First-principles data

Rb2AgVTe4(001) surface (Fddd) by r2SCAN+rVV10 => E_vac − E_VBM 4.14 eV
rhombohedral Sb2Te3(0001) surface by r2SCAN+rVV10 => E_vac − E_VBM 4.91 eV
B4As3P(010) surface (Pmn21) by r2SCAN+rVV10 => E_vac − E_VBM 4.92 eV
LiAlC(110) surface (F-43m) by r2SCAN+rVV10 => E_vac − E_VBM 3.72 eV